Calculated properties

With HSE06 ΔSCF on r2SCAN+rVV10 geometries, we obtain for a C atom (in C9H24N3Zr; bonded to 3 H and N; C-N 1.44 Å; one of 2 alike) of reacted Zr(NEtMe)4 (split into C9H24N3Zr (on O and Si) and C3H8N (on Si)) on dried amorphous SiO$_2$ surface with strained, exposed Si and a free OH density of 1.4 nm⁻² (coverage 0.69 per nm²) (remark: not checked against measurements; one small patch, and a learned potential made the glass; the surface is metastable, as it has a lower form; other products may be lower) a C 1s BE shift relative to the average over 4 C atoms with 3 H and one N neighbor in free Zr(NEtMe)4 molecules of 0.11 eV.